Crystal; Case; Functional; Nuclear quadrupole coupling constant (NQCC) of gallium-69 [MHz]; Nuclear quadrupole coupling asymmetry η; net unpaired spin inside the atomic Voronoi polyhedron [electrons]; Integrated s spin density inside the atomic PAW sphere [electrons]; Np↑ − Np↓ in the atom's PAW sphere [electrons]; Nd↑ − Nd↓ in the atom's PAW sphere [electrons]
α-gallium(III) nitride; silicon-on-nitrogen substitution (SiN), charge 0, spin 1/2, about C1 symmetry, nucleus: Ga with 3 N at 1.95 Å and 1 Si at 2.22 Å, 2.22 Å from the atom with the most spin; HSE06; -17.0; 0.02; 0.000; -0.003; -0.006; 0.004